Calculated properties

According to r2SCAN, a (010) film of Zr2O (about 8 Å thick, with Hf for the outermost Zr) has a N(E) within ~0.2 eV of EF of 0.907 states/eV per atom.
At the r2SCAN level, an AgSr2(001) slab in C2/m, no. 12 (d_slab = 7.5 Å) shows a N(E) within ~0.2 eV of EF of 0.909 states/eV per atom.
According to r2SCAN, the (001) surface of TiNb5Mo6 in Immm (13.5 Å film) has a N(E) within ~0.2 eV of EF of 0.929 states/eV per atom.
At the LDA level, the (100) surface of Ti2Co2Cu in P4/mbm (10.0 Å film) shows a N(E) within ~0.2 eV of EF of 0.962 states/eV per atom.
According to HSE06, a Co3Fe4Ni2Pt(010) slab in Amm2, no. 38 (d_slab = 5.4 Å) (remark: doubtful) has a N(E) within ~0.2 eV of EF of 0.261 states/eV per atom and a spin polarization ratio near the Fermi energy of -20.83 %.
At the HSE06 level, an AgAuCu2(110) slab in Pmmm, no. 47 (d_slab = 4.4 Å) shows a N(E) within ~0.2 eV of EF of 0.218 states/eV per atom.
At the r²SCAN+SOC level, CaLa2Ru in C2/m, no. 12 shows a N(E) within ~0.2 eV of EF of 0.730 states/eV per atom.
At the PBEsol level, the (10-10) surface of Pt3Cu in R-3m (6.3 Å film) shows a N(E) within ~0.2 eV of EF of 1.356 states/eV per atom.
At the HISS level, a Mo2TaW(010) slab in Imm2, no. 44 (d_slab = 4.5 Å) shows a N(E) within ~0.2 eV of EF of 0.939 states/eV per atom.
According to HSE12s, Y2RuCo in Fm-3m has a N(E) within ~0.2 eV of EF of 0.403 states/eV per atom and an average band velocity magnitude at EF of 7.920 10⁵ m/s.
According to r2SCAN, the (001) surface of CaAg2Sn in Pmmn (10.6 Å film) has a N(E) within ~0.2 eV of EF of 0.293 states/eV per atom.
According to WC, an AgW(001) slab in Cmme, no. 67 (d_slab = 9.3 Å) has a N(E) within ~0.2 eV of EF of 0.592 states/eV per atom.
At the r2SCAN level, the (100) surface of Co3Pt in I4/mmm (7.2 Å film) shows a N(E) within ~0.2 eV of EF of 0.757 states/eV per atom, a spin polarization ratio near the Fermi energy of -65.41 % and a max. atomic spin moment ms of 2.112 μ_B.
At the r2SCAN level, the (001) surface of Mg5Pt6Al in Immm (18.7 Å film) shows a N(E) within ~0.2 eV of EF of 0.316 states/eV per atom.
According to BEEF-vdW, a BHf(100) slab in Cmcm, no. 63 (d_slab = 10.5 Å) has a N(E) within ~0.2 eV of EF of 0.447 states/eV per atom.
At the r²SCAN+D3(BJ)-ATM level, Hf3Pd5 in P4/mmm shows a N(E) within ~0.2 eV of EF of 0.468 states/eV per atom.